DFT results

formula & space group & system & theory & remark & result \\
\hline
Al4GaN2P3 & R3m, no. 160 & ε_biax = -0.8% in the (10-10) plane & DFT-r2SCAN & - & strain energy 1.557 meV atom⁻¹; average in-plane normal stress (+ tensile, − compressive) -1.869 GPa \\
InSnO4 & I-4m2, no. 119 & ε_biax = -2.4% in the (110) plane & DFT-r2SCAN & - & volume per atom 14.2 Å³/atom \\
CuCoMnV & Pmmm, no. 47 & - & mBEEF & doubtful & density of states N(E) averaged over approximately EF ± 0.2 eV 0.408 states/eV per atom; average electron speed at the Fermi level 3.802 10⁵ m/s; spin polarization near the Fermi level -81.52 %; highest spin moment of any atom 2.891 μ_B \\
HgCd2Mg2Te5 & Cm, no. 8 & ε_biax = +2% in the (001) plane & PBE0-1/3 & - & calculated direct band gap 2.631 eV \\
RuHfBr6 & P-31m, no. 162 & in the unit cell of HfRuI6 & rev-vdW-DF2 & - & c11 0.74 GPa; c12 -1.28 GPa; c13 -2.02 GPa; c33 42.21 GPa; c44 1.77 GPa \\
Pb2SrBaTe4 & P2/m, no. 10 & - & SOGGA & - & shear sound speed (polycrystalline) 1.771 km s⁻¹; elastic Debye temperature θD 178.1 K \\
Bi2Ru6Ti4SbAs & Cm, no. 8 & (001) biaxial strain, ε∥ = -3%, ε⊥ = 0 & DFT-HSE06 & - & calculated Eg 0.84 eV \\
ordered Hf0.25Zr0.75O2 & P1, no. 1 & - & DFT-r2SCAN & - & calculated Eg 4.40 eV \\